Calculated properties

Formula & Space group & Case & Functional & Remark & Result & experimental value \\
\hline
Fe2CoPd & P4/mmm & - & PBE & - & lattice constant a 2.744 Å; lattice constant c 6.741 Å; density 9.063 g/cm³; mean distance to the nearest neighbour 2.515 Å & - \\
zinc-blende FeN & F-43m & at 3 GPa & PBE & doubtful & lattice constant a 4.235 Å; density 6.109 g/cm³; mean distance to the nearest neighbour 1.834 Å; shortest distance from Fe to its first shell of neighbours 1.834 Å; longest distance from Fe to its first shell of neighbours 1.834 Å; change in volume -1.074 % & FeN (γ″, zincblende, F-43m) at ambient pressure: a = 4.33 Å \\
Al$_2$Mo$_3$Nb$_3$ & Pmm2, No. 25 & [100] axis strained uniaxially by +0.8% & revTPSS & - & computed band gap 0.00 eV & - \\
Al$_2$GaInS$_6$ & Cm, No. 8 & - & PBEsol & - & mean distance from the S site to its first shell of neighbours 2.304 Å & - \\
Br$_6$RuSb & P-31m, No. 162 & - & LDA & doubtful: it includes the strain energy of another functional's geometry & formation energy -0.70 eV per atom & - \\
ordered Sn$_{0.5}$Ge$_{0.25}$Si$_{0.25}$ & R3m, No. 160 & external pressure of 0.5 GPa & GFN1-xTB (tight binding) & - & lowest optical phonon at the zone centre (negative if imaginary) 35.08 cm⁻¹ & - \\
Al$_9$Gd$_2$RhRu$_2$ & Cmcm, No. 63 & - & PBE+U & - & lattice constant a 13.03 Å; lattice constant b 7.614 Å; lattice constant c 9.666 Å & - \\
BCsSe$_3$ & P2$_1$/c, No. 14 & [010] axis strained uniaxially by -1% & PBEsol & doubtful: the differences between the cells may be largely numerical noise or rounding & electron effective mass 1.08 electron masses & - \\
NbO$_5$Ta & P2$_1$/m, No. 11 & - & PBE & - & electron effective mass 0.65 electron masses & - \\
GeHf$_2$SiTe$_2$ & P-4m2, No. 115 & - & PBE & doubtful: it relaxed to a cell whose proportions differ from the given one's by over 8% & density of states within about 0.2 eV of the Fermi level 0.234 states/eV per atom & - \\
zinc blende HgSe & F-43m, No. 216 & biaxial ε$_∥$ = -2.4%, (111) plane & r2SCAN & - & energy relative to the unstrained cell 8.455 meV/atom; mean in-plane stress, positive in tension -1.912 GPa & - \\
CaO$_2$Pt & R-3m, No. 166 & - & PET-MAD-S 1.6 (machine-learned potential) & - & volume 15.3 Å³ per atom & - \\
AlCoMoTi & Pmmm, No. 47 & - & PBE & - & computed band gap 0.00 eV & - \\
AlN & - & sheet, -0.8% uniaxial strain along a shortest lattice vector & LDA & - & computed smallest direct gap 3.635 eV & - \\
MoSSe & P6$_3$mc, No. 186 & +2.25% biaxial strain in (0001), no Poisson relaxation & PBE+D3(BJ) & - & mean distance to the nearest neighbour 2.461 Å; shortest distance from Mo to its first shell of neighbours 2.422 Å; longest distance from Mo to its first shell of neighbours 2.540 Å & - \\
FePbTi & P-62m, No. 189 & external pressure of 2 GPa & PW91 & - & computed band gap 0.00 eV & - \\
AlGa$_2$Sb$_3$ & I-4m2, No. 119 & - & HSE06@PBE & - & computed smallest direct gap 0.982 eV & - \\
Mn2O3 & Cmcm & - & PBEsol & - & formation energy -1.49 eV per atom & Mn2O3 (phase not stated): formation enthalpy -959.8 kJ/mol (298 K) \\
FeS$_2$Se$_2$Ti$_2$ & C2/m, No. 12 & external pressure of 10 GPa & PBE & - & density of states within about 0.2 eV of the Fermi level 0.522 states/eV per atom & - \\
Al$_2$Ga$_5$Ge & P3m1, No. 156 & - & r2SCAN & - & density of states within about 0.2 eV of the Fermi level 0.285 states/eV per atom & - \\
B$_3$C$_3$MoNb$_5$ & P3m1, No. 156 & external pressure of 7.5 GPa & PBE & - & computed band gap 0.00 eV & - \\
ordered Si$_{0.125}$Ge$_{0.875}$ & P3m1, No. 156 & - & PBEsol & - & computed band gap 0.00 eV & - \\
wurtzite CdS & - & biaxial ε$_∥$ = +1.6%, (0001) plane & HSE06 & - & computed smallest direct gap 1.873 eV & unstrained CdS (hexagonal, P63mc): band gap 2.42 eV \\
Ga & Cmce & -1.2% biaxial strain in the (001) plane & LDA & - & computed band gap 0.00 eV & unstrained Ga (Cmce): band gap 0 eV (a metal, no gap) \\
Ag2Co2AlGaO6 & Pmm2 & - & PBEsol & not the ground state & magnetic moment 0.51 μB per atom & - \\
HfO$_{10}$Sc$_4$Zr & Amm2, No. 38 & biaxial ε$_∥$ = -1%, (001) plane & PBEsol & - & lattice constant a 10.36 Å; lattice constant b 3.881 Å; lattice constant c 10.48 Å; density 4.804 g/cm³; mean distance to the nearest neighbour 2.031 Å; shortest distance from Sc to its first shell of neighbours 2.014 Å & - \\
O$_3$PbSn & Pm-3m, No. 221 & keeping the BaSnO$_3$ lattice & MACE-MPA-0 (machine-learned potential) & - & shear modulus (Hill average) 66.25 GPa; Young's modulus (Hill average) 165.8 GPa; elastic constant C11 198.7 GPa; elastic constant C12 67.25 GPa; elastic constant C44 66.61 GPa & - \\
ordered Zr$_{0.5}$Hf$_{0.5}$S$_2$ & P-6m2, No. 187 & - & LDA (VWN) & doubtful & density of states within about 0.2 eV of the Fermi level 0.186 states/eV per atom & - \\
AlCoCuIr & F-43m, No. 216 & - & PBEsol & - & magnetic moment 0.26 μB per atom & - \\
Be3ZnO3S & Pm & - & PBE & doubtful: it includes the strain energy of another functional's geometry & formation energy -1.82 eV per atom & - \\
PtS$_4$Zr & P2/m, No. 10 & uniaxial [010] strain of +3%, laterally clamped & vdW-DF-C09 & doubtful: it includes the strain energy of another functional's geometry & energy relative to the unstrained cell 9.727 meV/atom & - \\
MoS$_6$W$_2$ & - & freestanding sheet & PBE & - & electron affinity 3.89 eV & - \\